Calculated properties

Calculations on a sheet of indium monoselenide (parallel-stacked bilayer, Se on top of Se) with LDA yield an EA of 4.64 eV.